First-principles data

bare AlN(10-10), C atom (in C6H18N3Ti; bonded to 3 H and N; C-N 1.47 Å; one of 5 alike) of the adsorbed product of the step Ti(NMe2)4 → Ti(NMe2)3* + NMe2*, coverage 1.08 per nm² by HSE06 ΔSCF on r2SCAN+rVV10 geometries (remark: its lab check passed, but had no case like this; the product may have lower forms) => binding energy E_b of the carbon 1s level with respect to the vacuum level of the surface without adsorbates (calibrated to one measured line) 290.84 eV
an O vacancy with added F near the interface of amorphous HfO2 on amorphous In3GaZn2O8, 5.1 Å into the amorphous HfO2 from interface 1 by HSE06 (remark: one site in one model; the defect moves or rebonds away from this site; a lower structure may be missing; not checked against measurements) => F dissociation energy to interstitial F 5.7 Å into a-HfO2, E_F at the VBM of a-In3GaZn2O8 1.19 eV
the gas-phase protolysis Ni(EtCp)2 + HI → Ni(EtCp)I + EtCpH, EtCpH: 1-ethylcyclopentadiene by transition-state theory with Eckart tunneling on PW6B95-D3(BJ)//ωB97X-D3(BJ) (remark: the same calculation in ωB97M-V missed its lab check on rates) => log₁₀[k_∞(100 °C)/(cm³ molec⁻¹ s⁻¹)] -20.2, log₁₀[k_∞(200 °C)/(cm³ molec⁻¹ s⁻¹)] -19.0, log₁₀[k_∞(300 °C)/(cm³ molec⁻¹ s⁻¹)] -18.1, log₁₀[k_∞(400 °C)/(cm³ molec⁻¹ s⁻¹)] -17.4
gas-phase dissociative electron attachment e⁻ + ScH(tBu)2 → Sc(tBu)2 + H⁻ by B2GP-PLYP-D3(BJ)//ωB97X-D3(BJ) (remark: not checked against measurements) => 0 K thermochemical limit for the reaction 2.69 eV
second intermediate formed during Si–N scission of SiF3-NHSiF3 (Si3N4 cluster model) by aqueous H3PO4, 3 further explicit waters, etchant at 1 mol/L, associative path; at this point: adduct by ωB97M-V/SMD//B3LYP-D4 => Wiberg bond order between the central Si and the leaving N 0.62, intrinsic atomic orbital partial charge on the central silicon atom 1.93 e, net atomic charge of the leaving N from IAO population analysis -1.23 e
clean Pt(111) single-crystal surface, ordered monolayer of the sulfonic acid C4H10O3S (R-SO3H → RSO3* + ½ H2, R = butyl), coverage 5 molecules nm⁻², 1 per surface cell by rev-vdW-DF2 (remark: this kind of calculation missed its lab check; such changes were mostly too negative; includes a rearrangement of the surface) => work function difference (coated minus uncoated) -2.49 eV
4H-SiC, (C(Si)–Ga(Si)) defect complex, 4H polytype, charge 0, spin 1/2, on the hexagonal site of Si and the quasi-cubic site of Si, about Cs symmetry, nucleus: C with 1 C at 1.68 Å and 3 Si at 1.93 Å, 2.59 Å from the atom with the most spin by DD-PBE0 on HSE06 geometries => isotropic ¹³C hyperfine coupling constant 20.4 MHz, axial component b of the carbon-13 hyperfine tensor (A∥ = a + 2b) 5.11 MHz, atomic spin population (Voronoi partitioning) 0.045 electrons
amorphous SnO2, one triplet O2 molecule, at one cell's lowest site, centred 1.28 Å from the nearest atom of the undisturbed glass, closest contact O to O 2.34 Å, at rest by r2SCAN+rVV10 (remark: a learned potential made the glass; bonds of the glass change; the search can miss sites where the gas takes an electron or reacts) => net AIM charge on the molecule -0.20 e, guest-to-free-molecule spin moment ratio 0.87, length of the intramolecular bond (r_intra) 1.247 Å, largest shift in position of a host atom 1.04 Å, glass-network distortion energy ΔE_dist 0.50 eV, deformation energy E_def remaining after guest removal 0.04 eV
Si, (Sb(Si)–Si(i)) defect complex, total magnetic moment 1 μB for q = +2 and 0 μB for q = +1 by r2SCAN (remark: it has rearranged away from the named sites; the pair isn't bound at some charges; such values missed their lab check) => energy released on relaxing charge state +2 from the equilibrium geometry of charge state +1 to its own 0.18 eV, electron–phonon coupling strength (Huang–Rhys factor) in charge state +2, from the geometry of charge state +1 9.1, ħΩ (charge +2, +2/+1 configuration coordinate) 19 meV, energy released on relaxing charge state +1 from the equilibrium geometry of charge state +2 to its own 0.15 eV, electron–phonon coupling strength (Huang–Rhys factor) in charge state +1, from the geometry of charge state +2 8.4, ħΩ (charge +1, +2/+1 configuration coordinate) 18 meV
pristine (100) face of TiN, ordered monolayer of the amine C4H11N (R-NH2 → RNH2*, R = butyl), coverage 4.48 molecules nm⁻², 2 per surface cell by optB88-vdW on rev-vdW-DF2 geometries (remark: this kind of calculation missed its lab check; such changes were mostly too negative; noisy by about 0.05 eV; its size may be too small, as electrons can leak through the layer) => work function difference (coated minus uncoated) -1.52 eV
rutile GeO2 (space group P4_2/mnm, no. 136), Y(Ge) center, charge 0, spin 1/2, about Cs symmetry, nucleus: Ge with 6 O at 1.83 to 1.96 Å, 1.96 Å from the atom with the most spin by r2SCAN on HSE06 geometries (remark: the isotropic part lacks core polarization) => a_iso(⁷³Ge) 6.47 MHz, ⁷³Ge axial hyperfine parameter b (defined by A∥ = a + 2b) 0.16 MHz
solid In2(CH2SiMe3)4(dmae)2 (CH2SiMe3 has SMILES C[Si](C)(C)[CH2-]), molecular crystal, space group C2/c, 2 formula units per primitive cell by rev-vdW-DF2 => density ρ 1.326 g/cm^3, lattice constant along the unique axis 18.230 Å
RhAl (space group Pm-3m), Ar migration by the interstitial mechanism, at the highest saddle for diffusion in three dimensions, Ar next to 4 Al and 2 Rh by r2SCAN => closest Ar-Al contact 2.16 Å, closest Ar-Rh contact 2.16 Å, Ar offset from the nearest ideal Rh position 1.56 Å, Ar jump distance 1.20 Å
tetragonal SrTiO3 (space group I4/mcm, no. 140), Co(Ti) center, charge 0, spin 1/2, about C1 symmetry, nucleus: O with 1 Co at 1.82 Å, 1 Ti at 2.16 Å and 4 Sr at 2.67 to 2.74 Å, 1.82 Å from the atom with the most spin by HSE06 (remark: some of the distortion may be the host's own) => atomic p spin population ρ_p (PAW sphere) 0.027 electrons
fluorinated monoclinic HfO2(-111), with 18.3 F per nm², band of the Hf-F stretch of F bonded to two Hf (mixed with the skeletal bend at Hf bonded to four F and three O; skeletal bend at Hf bonded to three F and four O; the lower in wavenumber of 2 such; 3 modes per cell), 1.3 nm² surface cell by rev-vdW-DF2 (remark: not checked against measurements; less sure, as it couples to atoms that were held) => I_IR per cell (E ⊥ surface) 9.3 km/mol
ZnS in the cubic F-43m structure with 3.12% of the Zn atoms replaced by Al (8.0×10²⁰ cm⁻³), neutral dopants arranged periodically, fixed undoped r2SCAN cell, without spin-orbit interaction by LAK on r2SCAN geometries (remark: the same calculation in HSE06 missed its lab check) => shift of the absorption onset to higher energy on filling the rigid bands of the undoped host with as many electrons 1.041 eV, rigid-band electron optical effective mass of the undoped host at equal carrier density 0.462 m_0, unscreened ħω_p (undoped host, rigid bands, same electron concentration) 1.54 eV
the reaction PF2* → PF* + F* on Al-terminated NiAl(100) by rev-vdW-DF2 (remark: not checked against measurements; an adsorbate has partly split) => reaction energy with each species adsorbed separately -1.07 eV
reaction Mo(CH2CHCH2)Cp(CO)2* → Mo(CH2CHCH)Cp(CO)2* + H* on Mo(110) precovered with 9.1 CO per nm², supercell area of 1.75 nm² by rev-vdW-DF2 => d_TS(C-H), breaking bond 1.50 Å, absolute value of the transition-state imaginary frequency, frozen slab 1117 cm-1, Bader charge on the adsorbate in the transition state (net) -2.12 e, zero-point vibrational energy correction to the forward reaction barrier -0.15 eV
decomposition Si(CH3)3(N(C(CH3)(NCH3))(CH3))(a) → Me-amd(a) + Si(CH3)3(a) on Ni (111), Me-amd: N,N'-dimethylacetamidinate by rev-vdW-DF2 (remark: not checked against measurements) => reaction energy with each species adsorbed separately -0.55 eV
amorphous indium gallium zinc oxide with an atomic ratio of In:Ga:Zn = 2:1:3, Ga atom (bonded to 5 O; to 4 O without the defect; 3.69 Å from the defect) at interstitial H (charge -1; as a hydroxyl; nearest metals Zn at 2.3 Å, In at 2.5 Å, Zn at 2.6 Å, In at 2.8 Å and In at 2.8 Å) by r2SCAN (remark: such values missed their lab check; a learned potential made the glass; it may ionize in a larger cell; metals trap two of the electrons, and in HSE06 such forms are almost never as stable as charge +1) => ⁷¹Ga quadrupolar coupling constant C_Q 13.7 MHz, EFG tensor asymmetry 0.81
HfZrO4 (space group Pc), W on Hf's site next to a vacancy of O, polar orthorhombic phase, Hf and Zr in alternate (001) planes, charge 0, spin 1, on the O site with 2 Hf and 2 Zr at a mean 2.19 Å, about C1 symmetry, nucleus: Zr with 6 O at 2.04 to 2.36 Å, 3.3 Å from the atom with the most spin by r2SCAN on HSE06 geometries => atomic spin population (Voronoi partitioning) -0.001 electrons
GaN, Rh(i) center, charge +1, spin 1, about C3v symmetry, nucleus: Ga with 4 N at 1.92 to 2.02 Å and 1 Rh at 2.60 Å, 2.6 Å from the atom with the most spin, mean of 3 alike by PBEsol on HSE06 geometries => nuclear quadrupole coupling constant (NQCC) of gallium-69 -17.7 MHz, atomic spin population (Voronoi partitioning) -0.002 electrons
monoclinic ZrO2 (space group P21/c), Au on Zr's site, net spin 1 μB at charge -2 and 0 μB at charge -3, in a metastable form at charge -3 by HSE06 + one-dimensional multiphonon theory (remark: depends on where the coupling is taken; such values missed their lab check badly, and real capture can be far faster) => σ_n(T = 300 K) for direct multiphonon capture of an electron at a defect of charge -2 7.6e-18 cm², σ_n(T = 150 K) for direct multiphonon capture of an electron at a defect of charge -2 5.1e-19 cm², σ_n(T = 450 K) for direct multiphonon capture of an electron at a defect of charge -2 2.7e-17 cm², nonradiative electron capture coefficient at 300 K, direct multiphonon emission, for a center initially in charge state -2 5.1e-11 cm³/s, apparent activation energy for thermally activated electron capture, from σ_n(T) near 300 K, capture at charge -2 0.09 eV
single gold atom on the (100) face of rhodium by r2SCAN+rVV10 (remark: the program warned about an electronic state) => d_min(adatom–Rh) at the saddle point of the lowest-energy hopping path 2.57 Å, transition-state height above the clean surface's topmost atom, for the lowest-barrier hop 2.15 Å, q_Bader at the saddle point of the easiest hop -0.20 e, absolute Hirshfeld spin moment of the adatom at the saddle point of the easiest hop 0.00 μB